Within r2SCAN+rVV10, bis(N,N'-diisopropylacetamidinato)cobalt adsorbed on α-cristobalite SiO2(101) with 4.9 single silanols per nm² (intact molecule, surface coverage 0.61 nm^-2) (remark: this method missed its lab check) is found to have an adsorption energy, defined as E(adsorbate/surface) − E(surface) − E(free adsorbate) of -1.23 eV.

Within PBE0-D3(BJ)//ωB97X-D3(BJ), dissociative electron capture by gaseous GeH2FCl to give GeHFCl⁻ and atomic hydrogen (remark: not checked against measurements) is found to have a thermochemical reaction threshold ΔE(0 K) of 0.57 eV.

Within r2SCAN+rVV10, the reaction [C5H7O2]* + HfI4 → I* + [C5H7O2]HfI3 at a full inhibitor layer of acetylacetone (enol) (bound by Hacac + NH2* → C5H7O2* + NH3; 3.4 per nm²) on NH2/NH-terminated amorphous Si3N4 (4.3 NH2/nm², 4.3 NH/nm²) (1.16 nm² supercell) (remark: one patch of a glass that a learned potential made; the slab has a lower form) is found to have a net Bader charge of the reacting Si atom at the TS of 2.98 e, a net Bader charge of the reacting O atom at the TS of -1.24 e, a net Bader charge of the reacting Hf atom at the TS of 2.29 e and a net Bader charge of the reacting I atom at the TS of -0.55 e.

the reaction Si(CH3)3(N(C(CH3)(NCH3))(CH3))* → Si(CH3)2(N(C(CH3)(NCH3))(CH3))* + CH3* on Ir(111) was studied in RPBE//rev-vdW-DF2 (remark: not checked against measurements), where its reaction energy relative to isolated adsorbed species, without coadsorbate interactions equals -1.27 eV.

Within HSE06-D3(BJ)//r2SCAN+rVV10, the etch step (*Si)3Si(CH3) + H2O(g) + H2O(g) → (*Si)3Si(OH) + CH4(g) + H2O(g) (H2O replacing CH3, with a second H2O as the proton's relay) on silicon (111) with a full monolayer of CH3, one on each top-layer atom (1.15 nm² surface cell) (remark: its k-points omit Γ, so the gap may be too wide) is found to have a slab LUMO energy vs. vacuum after reaction, with any gas-phase product removed of -2.61 eV.

An O atom (bonded to 2 In, 1 Ga and 1 Zn; 3.85 Å from the defect) at an O vacancy holding one H (charge -1; as H on metal; the missing O was bonded to 2 Ga and 1 Zn; nearest metals Zn at 1.4 Å, Ga at 1.4 Å, Ga at 2.0 Å, Zn at 3.4 Å and Zn at 3.7 Å) in InGaZnO4 quenched into the amorphous state at 3 K ps⁻¹ was studied in HSE06 on r2SCAN geometries (remark: such values missed their lab check; a learned potential made the glass; it may ionize in a larger cell; metals trap two of the electrons, and in HSE06 such forms are almost never as stable as charge +1), where its ¹⁷O NMR quadrupolar coupling parameter C_Q equals 1.93 MHz.

the dissociation of adsorbed SiHF3 into adsorbed SiF3 and H on Mo(110) was studied in harmonic transition-state theory on RPBE//rev-vdW-DF2 (remark: it probably has a faster way to split; no saddle, as the path falls straight to the products; the reactant is unbound in this method, so this means little), where its log10(kf/s⁻¹) at 200 °C equals 12.5, its log10(kf/s⁻¹) at 300 °C equals 12.5 and its log10(kf/s⁻¹) at 400 °C equals 12.4.

the reaction AlH(CH3)2Br* → AlH(CH3)2* + Br* on Al-terminated Al3Ta(110) was studied in optB88-vdW//rev-vdW-DF2 (remark: this method puts whole depositions too far uphill), where its reaction energy relative to isolated adsorbed species, without coadsorbate interactions equals -0.13 eV.

The band of the rock of CH3 bonded to Si (the 3rd highest in wavenumber of 3 such; one mode per cell) at the reacting site after the step SiMe3(NMe2) → SiMe3* + NMe2* on bare AlN(10-10) (0.9 nm² cell) was studied in rev-vdW-DF2 (remark: the product may have lower forms), where its ν̃_harm equals 767 cm⁻¹.

An O atom (bonded to 2 In and 1 Ga; 3.87 Å from the defect) at interstitial H (charge +1; as a hydroxyl; nearest metals Zn at 2.3 Å, Ga at 2.4 Å, Zn at 2.9 Å, Zn at 3.0 Å and In at 3.0 Å) in a-InGaZnO (In:Ga:Zn = 2:1:1) was studied in HSE06 on r2SCAN geometries (remark: such values missed their lab check; a learned potential made the glass; the structure isn't a minimum in HSE06), where its ¹⁷O NMR quadrupolar coupling parameter C_Q equals 5.50 MHz.

Within ωB97M-V/SMD//B3LYP-D4, Ge–Ge bond scission by aqueous OH⁻ in Ge(GeH3)(SiH3)(OH)-GeH3 (SiGe cluster model) (with 3 extra explicit water molecules and 1 M etchant, via an associative route) (remark: this method missed its lab check) is found to have an electronic energy change on forming the reactant complex from the isolated reactants of -53.9 kJ/mol, an electronic energy of TS1 (Ge–O bond formation and H transfer) relative to the separated reactants of -27.4 kJ/mol, an electronic energy change from the separated reactants to the first intermediate (adduct) of -37.4 kJ/mol, an electronic energy of the second transition state (Ge–Ge bond breaking) with respect to the isolated reactants of -0.8 kJ/mol, an electronic energy of the post-cleavage intermediate Int2 (new ligand on the central atom) relative to the separated-reactant asymptote of -12.2 kJ/mol and an electronic energy of the third transition state (hydrogen transfer) with respect to the separated reactants of 30.3 kJ/mol.

An ordered monolayer of the carboxylic acid C13H23F3O2 (R-COOH → RCOO* + H*, R = 12,12,12-trifluorododecyl, H* on a surface anion) on bare monoclinic HfO2(-111) (2.29 molecules per nm², 1 per cell) was studied in BEEF-vdW on rev-vdW-DF2 geometries (remark: this kind of calculation missed its lab check; such changes were mostly too negative), where its Φ_coated − Φ_uncoated (step in E_vac at zero band bending) equals -1.08 eV.

A P dopant on a C site complexed with an interstitial H atom in 4H-silicon carbide (4H host, defect with charge 0 and Cs point-group symmetry) was studied in PBEsol at r2SCAN's lattice, where its minimum H-Si bond distance at the defect site equals 1.565 Å.

an adlayer of Cp on Si-terminated TaSi2(10-12) (2.04 nm² cell) was studied in RPBE//rev-vdW-DF2 (remark: not checked against measurements; a forced packing, past saturation), where its average formation energy per adsorbate at a coverage of 5.9 nm⁻², relative to gas-phase CH4 and H2 equals 8.16 eV.

One impact of a neutral 30 eV Ar atom on (0001) graphite surface (incident along the normal, aimed at a point 0.1 Å from the middle of the widest gap between the top atoms, on a line that passes 1.32 Å from C at the top and 1.36 Å from C at the top, slab at 0 K) was studied in RPBE molecular dynamics (remark: not checked against measurements; the slab relaxed to another structure in this functional; one trajectory, not a mean), where its final count N_broken of broken slab bonds equals 0.00.

Within DFT (r2SCAN), grain-boundary diffusion of H along the (10-11)[1-210] symmetric tilt boundary of hcp Ru (remark: this method missed its lab check) is found to have a hydrogen interstitial migration energy in the [1-210] direction of 0.38 eV and a hydrogen interstitial migration energy in the [10-1-2] direction of 0.68 eV.

Within r2SCAN+rVV10, the etch step (*Ge)(*Si)(*SiCl)GeCl + Cl2(g) → (*Si)(*SiCl)GeCl2 + *GeCl (Cl2 breaking the Ge-Ge back bond) on Si0.5Ge0.5(100)-(2×1), with one Cl on each dimer atom (at the Ge that starts bonded to Cl at 2.16, Si at 2.40, Si at 2.47 and Ge at 2.44 Å, whose 2.44 Å bond breaks, 1.22 nm² cell) (remark: one random arrangement of the alloy) is found to have a change in outward dipole moment per cell from the initial surface to the transition state of -0.20 e Å and a Δμz per cell (surface with adsorbed products − initial surface, z pointing out of the surface) of -0.05 e Å.

A Fe dopant on an In site in indium(III) phosphide (charge q = 0, 2S = 5, n_def = 1×10²⁰ cm⁻³) was studied in r2SCAN + T-matrix and Boltzmann transport (remark: this method missed its lab check; leaves out scattering by the defect's spin or reorientation), where its average rate of phonon scattering by defects at 0.5 THz from bond-stiffness changes alone equals 0.011 ns⁻¹, its average rate of phonon scattering by defects at 1 THz from bond-stiffness changes alone equals 0.28 ns⁻¹, its average rate of phonon scattering by defects at 1.5 THz from bond-stiffness changes alone equals 2.5 ns⁻¹, its average rate of phonon scattering by defects at 2 THz from bond-stiffness changes alone equals 20 ns⁻¹ and its average rate of phonon scattering by defects at 3 THz from bond-stiffness changes alone equals 6.9 ns⁻¹.

Within transition-state theory on HSE06-D3(BJ)//r2SCAN+rVV10, the reaction [C6H6N]* + W(CO)6 → [C6H6N]W(CO)5* + CO at a full inhibitor layer of aniline (bound by aniline + OH* → C6H6N* + H2O; 4.5 per nm²), less one molecule per cell, on a-Al2O3 with a surface OH coverage of 7.2 per nm² (lateral cell area 1.11 nm², under 10 Pa of gas) (remark: not checked against measurements; one patch of a glass that a learned potential made; the slab has a lower form; with estimated vibrations) is found to have a log₁₀ of the net reaction rate per surface site (s⁻¹) at 150 °C, side reactions ignored of -18.0, a log₁₀ of the net reaction rate per surface site (s⁻¹) at 250 °C, side reactions ignored of -14.7 and a log₁₀ of the net reaction rate per surface site (s⁻¹) at 350 °C, side reactions ignored of -12.4.

Within hybrid DFT (HSE06), polar orthorhombic (Pca21) HfO2 with Lu on 12.5% of the cation sites and Ta on 12.5% of the cation sites (stress-free, one Hf24Lu4Ta4O64 SQS, monodomain, 1 = long axis, 3 = polarization direction with fluorite as the nonpolar reference) (remark: not checked against measurements) is found to have a piezoelectric coefficient d33 of -1.7 pm/V, a piezoelectric coefficient d31 of -5.4 pm/V, a piezoelectric coefficient d32 of -1.4 pm/V, a piezoelectric coefficient d15 of -4.3 pm/V, a piezoelectric coefficient d24 of 6.1 pm/V and an effective thin-film piezoelectric constant d33,f, clamped in plane, along c of -3.45 pm/V.

the ligand redistribution WCl5(g) + SiH2Cl2(g) → WHCl4(g) + SiHCl3(g) was studied in PBE0-D3(BJ)//ωB97X-D3(BJ) (remark: not checked against measurements; strong spin-orbit coupling is left out), where its enthalpy barrier at 298 K with respect to the free reactants on the doublet potential energy surface equals 44.1 kJ/mol.

Within CCSD(T) with measured sublimation enthalpies and rev-vdW-DF2's formation energy of the solid, the reaction TiCpCl3(g) + 3 AlH3(N(CH3)3)(g) → TiAl(s) + AlCp(g) + AlCl3(g) + 3 N(CH3)3(g) + 9/2 H2(g) is found to have a reaction enthalpy at 298 K of 1.70 eV.

Within optB88-vdW//rev-vdW-DF2, AlHF* → AlH* + F* on Al/Ni-terminated NiAl(110) (remark: this method puts whole depositions too far uphill) is found to have a reaction energy relative to isolated adsorbed species, without coadsorbate interactions of 0.72 eV.

the gas-phase reaction InMe2(dmp) + H2O → InMe(OH)(dmp) + CH4 (dmp: 3-dimethylaminopropyl) was studied in CCSD(T)//PBE0-D3(BJ) (remark: not checked against measurements), where its ΔrH(298 K) equals -72.5 kJ/mol.

Within transition-state theory on r2SCAN+rVV10 (no better than guessing on published processes), the initial uptake of bis(ethylcyclopentadienyl)ruthenium after the inhibitor (dimethylamino)trimethylsilane (100 Pa; a layer with a one-molecule gap in each cell wherever it stays, which leaves SiOCH with none) on amorphous WO3 with 4.1 OH per nm² (a model of tungsten's native oxide) versus methylated amorphous SiO2 (a model of SiOCH), with 2.8 Si-CH3 and 1.4 OH per nm² (under 10 Pa of precursor) (remark: this method missed its lab check on sticking probabilities; first steps on ideal surfaces, not a film's selectivity; one patch of a glass that a learned potential made; the limits are for a further step that takes 1 s or no time; the slab may have a lower form; this approach missed its lab check on selectivity; uptake on SiOCH may be too high; uptake on oxidised W may be too low) is found to have a lower end of the estimated range of log10 of the oxidised W versus SiOCH uptake-rate ratio at 150 °C of -9.3 and an upper estimate of the log10 relative uptake rate, surface-oxidized W versus SiOCH, at 150 °C of -5.4.

Ta_3 on clean W-terminated WC(0001) (lowest-energy isomer identified, without surface reaction) was studied in DFT (PBEsol) (remark: the same calculation in r2SCAN+rVV10 missed its lab check), where its cluster binding energy per atom vs. separated adatoms on the surface (positive = bound) equals 0.68 eV, its reaction energy for cluster(N) → cluster(N−1) + isolated adatom, all adsorbed equals 1.28 eV, its E_form per atom (vs. bulk metal) equals 1.10 eV and its mean adsorption energy per atom relative to free atoms (positive = exothermic) equals 7.84 eV.

Within r2SCAN with HSE06 band edges, a S dopant on an O site in ordered Hf0.5Zr0.5O2 (space group Cmmm, no. 65) (at the 4j Wyckoff position with 2 Hf and 1 Zr nearest neighbors at an average distance of 2.10 Å) (remark: an unsure finite-size correction; the host's gap may be too narrow) is found to have a transition level ε(6+/4+) measured from the VBM of 1.73 eV and a transition level ε(6+/4+) measured down from the CBM of 3.57 eV.

the Mg–W pair (neutral atoms, isolated) (lowest-energy state found, with respect to the isolated atoms) was studied in scalar-relativistic r2SCAN (remark: not checked against measurements), where its energy relative to the separated atoms at R = 0.6 Å equals 701.7 eV, its energy relative to the separated atoms at R = 0.7 Å equals 408.1 eV and its energy relative to the separated atoms at R = 0.8 Å equals 254.1 eV.

Within ωB97X-D3(BJ), gaseous Si(O)MeF (name: fluoro(methyl)oxosilicon) is found to have a net atomic charge of silicon in the Hirshfeld scheme of 0.63 e, a net atomic charge of oxygen in the Hirshfeld scheme of -0.47 e, a Hirshfeld charge on the CH₃ ligand of 0.02 e and a net atomic charge of fluorine in the Hirshfeld scheme of -0.17 e.

Within HSE06 (relaxed in HSE06), a single N-for-O substitution in amorphous-phase Ga2O3 (relative to half a molecule each of N2 and O2, electron chemical potential at the CBM, O site originally bonded to Ga at 1.82, 1.91 and 1.95 Å) (remark: a learned potential made the glass; not checked against measurements, and a related check on crystals missed; one site in one model) is found to have a formation energy at charge +1 of 6.51 eV, a formation energy at charge 0 of 4.90 eV and a formation energy at charge -1 of 3.67 eV.

Within HSE06 on r2SCAN geometries, an O atom (bonded to 2 In, 1 Ga and 1 Zn; 2.77 Å from the defect) at interstitial H (charge -1; as H on metal; nearest metals Zn at 1.7 Å, Zn at 1.7 Å, In at 2.7 Å, In at 3.2 Å and Zn at 3.4 Å) in amorphous In-Ga-Zn oxide (In:Ga:Zn = 2:1:2) (remark: such values missed their lab check; a learned potential made the glass; usually not the lowest form at this charge; the sign means little, as η is near 1) is found to have a ¹⁷O NMR quadrupolar coupling parameter C_Q of -1.69 MHz.

Within r2SCAN on r2SCAN+rVV10 geometries, a W atom (in Cl4W; bonded to 4 Cl, and to Si and 2 Ni of the surface) of reacted WCl6 (split into Cl4W (on Ni and Si) and 2 × Cl (on Si)) on bare (010) surface of NiSi (space group Pnma, b < a and b < c) (adsorbate coverage of 0.89 per nm²) (remark: the thin slab distorts; the surface is metastable, as it has a lower form; other products may be lower) is found to have a Bader effective charge of tungsten in the ground state of 1.49 e, a final-state Bader charge of W, including the core-hole charge of 0.98 e and a change in adsorbate Bader electron population from the ground state to the core-hole state (overestimates electron transfer) of 1.33.